Computed values

low-density non-crystalline InGaZnO₄ (mass density 5.24 g/cm³), O atom (bonded to 2 In and 1 Ga; 3.13 Å from the defect) at an O vacancy (charge 0; the missing O was bonded to 1 In, 1 Ga and 1 Zn; nearest metals Ga at 1.4 Å, Zn at 1.8 Å, In at 2.2 Å, Zn at 3.0 Å and In at 3.5 Å); r2SCAN (remark: such values missed their lab check; a learned potential made the glass); ¹⁷O quadrupole coupling C_Q (eQV_zz/h): 5.70 MHz; electric field gradient asymmetry parameter: 0.31